Calculated properties

ZrNi3Be2 (Cmmm) by DFT (LDA) -> formation energy -0.46 eV/atom
BeTi₂ (I4/mcm, tetragonal) by DFT (r2SCAN) -> formation energy -0.08 eV/atom
MoNb₂MgB₄ (P3m1, trigonal) by DFT (r2SCAN) -> formation energy -0.52 eV/atom
BeBa₂Si₂O₇ (P-42₁m, tetragonal) by DFT (r2SCAN) -> formation energy -3.15 eV/atom
WVTiB₆ (P-6m2, hexagonal) by DFT (r2SCAN) -> formation energy -0.68 eV/atom
Hf₃PdO₈ (P1, triclinic) by DFT (r2SCAN) -> formation energy -2.90 eV/atom
AlInO₂ (R-3m, rhombohedral) by DFT (r2SCAN) -> formation energy -2.39 eV/atom
Ti₂PdTe₄ (C2/m, monoclinic) by DFT (r2SCAN) -> formation energy -0.72 eV/atom
AlZr₃ (Pm-3m, cubic) by DFT (r2SCAN) -> formation energy -0.31 eV/atom
Sr3Al2O6 (I4/mmm) by DFT (r2SCAN) -> formation energy -3.17 eV/atom; vs experiment: Sr3Al2O6 (Pa-3): formation enthalpy = -844.79 kcal/mol (298 K)
SnIn₃O₆ (R3, rhombohedral) by DFT (r2SCAN) -> formation energy -1.70 eV/atom
GaMo₂N (P6₃/mmc, hexagonal) by DFT (r2SCAN) -> formation energy -0.20 eV/atom
monoclinic HfO₂ by DFT (r2SCAN) -> formation energy -3.80 eV/atom; vs experiment: formation enthalpy = -1140 kJ/mol (monoclinic, 298 K)
TiFeSb (F-43m) by DFT (r2SCAN) -> formation energy -0.36 eV/atom
Ta₂TiY₂PbO₁₂ (P-1, triclinic) by DFT (r2SCAN) -> formation energy -3.07 eV/atom
TcDyB₂ (Pnma, orthorhombic) by DFT (r2SCAN) -> formation energy -0.64 eV/atom